Simulation summary

PBE predicts that TiCoNiAl (space group P4mm) has a formation energy of -0.52 eV per atom.
rev-vdW-DF2 gives CdSnSbBi (space group Pmm2) (-2% biaxial strain in the (100) plane) a density of states within about 0.2 eV of the Fermi level of 0.461 states/eV per atom, a mean Fermi velocity of 6.928 10⁵ m/s and a mean in-plane stress, positive in tension of -0.883 GPa.
HSE06+D3(BJ)-ATM predicts that CdZnSeTe (space group R3m) has a computed smallest direct gap of 1.539 eV.
PBE0 predicts that PbCd5S2Se4 (space group Cm) (-0.75% [010] uniaxial strain) has a computed smallest direct gap of 2.865 eV.